PBEsol gives TiZnSb [P4/nmm] a density of states within about 0.2 eV of the Fermi energy of 0.960 states/eV per atom, a Hill-averaged shear modulus G_H of 31.04 GPa, a VRH-averaged elastic modulus E of 83.45 GPa, an elastic modulus C11 of 128.0 GPa, an elastic modulus C12 of 108.3 GPa and an elastic modulus C13 of 60.88 GPa. HSE06 predicts that LaCo5Al2 [I4/mmm] has a density of states within about 0.2 eV of the Fermi energy of 0.451 states/eV per atom, a DOS spin polarization near E_F of -25.92 % and a maximum atom-resolved spin moment of 1.965 μB. HSE12s gives SbTe2 [C2/m] (on the lattice of AsTe2) a density of states within about 0.2 eV of the Fermi energy of 0.372 states/eV per atom. r²SCAN+SOC gives Au [Fm-3m] a density of states within about 0.2 eV of the Fermi energy of 0.282 states/eV per atom and an average v_F of 13.60 10⁵ m/s. mBEEF predicts that Sn5Ge3Si2 [R3m] has a density of states within about 0.2 eV of the Fermi energy of 0.097 states/eV per atom. PBEsol predicts that Ru2Co2PtNi [P4/mmm] has a density of states within about 0.2 eV of the Fermi energy of 1.533 states/eV per atom, a DOS spin polarization near E_F of -27.34 % and a maximum atom-resolved spin moment of 1.372 μB. rev-vdW-DF2 gives Hf2SSe2Te [P3m1] a density of states within about 0.2 eV of the Fermi energy of 0.186 states/eV per atom. rev-vdW-DF2 predicts that CaCdSe2 [P4/mmm] has a density of states within about 0.2 eV of the Fermi energy of 0.174 states/eV per atom and an average v_F of 3.199 10⁵ m/s. LDA+SOC predicts that Sc2HfInC [P4/mmm] (uniaxially strained by +0.5% along [110]) has a density of states within about 0.2 eV of the Fermi energy of 0.427 states/eV per atom. HISS predicts that VPdNi2Ge2 [P4mm] (at 5 GPa) has a density of states within about 0.2 eV of the Fermi energy of 0.407 states/eV per atom. LDA gives CrMn2Ru [Fm-3m] (keeping the CrMn2Ni lattice) (remark: doubtful: a control may not isolate what it is meant to, or may not be quite as described) a density of states within about 0.2 eV of the Fermi energy of 1.815 states/eV per atom, an average v_F of 2.989 10⁵ m/s and a maximum atom-resolved spin moment of 0.000 μB. PBEsol gives PtLiAgSb [F-43m] (keeping the PtPdAgSb lattice) a density of states within about 0.2 eV of the Fermi energy of 0.285 states/eV per atom and an average v_F of 8.500 10⁵ m/s. vdW-DF-C09 gives Hf2V3Cu [R-3m] a density of states within about 0.2 eV of the Fermi energy of 1.101 states/eV per atom. HSE06 predicts that MgZrNi2 [Fm-3m] has a density of states within about 0.2 eV of the Fermi energy of 0.533 states/eV per atom and an average v_F of 6.238 10⁵ m/s. HISS predicts that Co2CuAl [I4/mmm] (remark: doubtful: the cell isn't fully relaxed) has a density of states within about 0.2 eV of the Fermi energy of 0.244 states/eV per atom, a DOS spin polarization near E_F of -7.91 % and a maximum atom-resolved spin moment of 2.159 μB. LDA (VWN) gives Sr4La2AlInO2 [I4/mmm] (on the lattice of Ca4La2AlInO2) a density of states within about 0.2 eV of the Fermi energy of 0.458 states/eV per atom. PBEsol gives ZnLaNi2As2 [P-3m1] a density of states within about 0.2 eV of the Fermi energy of 0.605 states/eV per atom, a Hill-averaged shear modulus G_H of 43.19 GPa, a VRH-averaged elastic modulus E of 115.7 GPa, an elastic modulus C11 of 210.2 GPa, an elastic modulus C12 of 87.16 GPa and an elastic modulus C13 of 77.67 GPa. WC predicts that HfAgSn [P63mc] has a density of states within about 0.2 eV of the Fermi energy of 0.336 states/eV per atom. r²SCAN+rVV10 predicts that Ta3VW2C3 [P3m1] has a density of states within about 0.2 eV of the Fermi energy of 0.375 states/eV per atom. LDA predicts that CaRu2As2 [I4/mmm] has a density of states within about 0.2 eV of the Fermi energy of 0.305 states/eV per atom. r²SCAN+SOC gives CoMn [Pm-3m] a density of states within about 0.2 eV of the Fermi energy of 0.767 states/eV per atom, a maximum atom-resolved spin moment of 3.099 μB and a largest single-atom μ_orb (magnitude) of 0.022 μB. HSE06 predicts that ZnMgPtSb [F-43m] (keeping the LiMgPtSb lattice) has a density of states within about 0.2 eV of the Fermi energy of 0.443 states/eV per atom and an average v_F of 8.324 10⁵ m/s. OFR2 gives ReIr5 [Cmmm] (-1.5% biaxial strain in the (001) plane) a density of states within about 0.2 eV of the Fermi energy of 0.769 states/eV per atom, an elastic strain energy of 14.54 meV atom⁻¹ and a half-trace of the in-plane stress tensor (compression negative) of -11.07 GPa. PBEsol predicts that CaMgPd2Al2 [P-3m1] has a density of states within about 0.2 eV of the Fermi energy of 0.414 states/eV per atom, a Hill-averaged shear modulus G_H of 33.80 GPa, a VRH-averaged elastic modulus E of 86.42 GPa, an elastic modulus C11 of 160.3 GPa, an elastic modulus C12 of 62.63 GPa and an elastic modulus C13 of 43.80 GPa.